formula & space group & system & theory & remark & defect formation enthalpy ΔH$_{f}$ [eV] \\
\hline
GaAu$_{4}$La$_{2}$Si$_{3}$ & #115 & neutral gold vacancy (V$_{Au}$) (site 3 of 3), 30-atom supercell, elemental reference states & PET-OMat-S (machine-learned potential) & - & 1.6 \\
Fe$_{5}$Sb$_{4}$ & #87 & neutral native iron interstitial (Fe$_{i}$), Fe-rich limit, 27-atom supercell & MACE-MPA-0 (machine-learned potential) & - & 0.4 \\
Sr3Ni3Ga4 & R3m & neutral O interstitial, 30-atom cell, from the pure elements & HSE06 & doubtful: it includes the strain energy of another functional's geometry & -3.4 \\
InScY$_{2}$N$_{4}$ & #12 & neutral scandium vacancy (V$_{Sc}$) (site 1 of 2), 32-atom supercell, elemental reference states & MACE-MPA-0+D3(BJ) (machine-learned potential) & - & 7.8 \\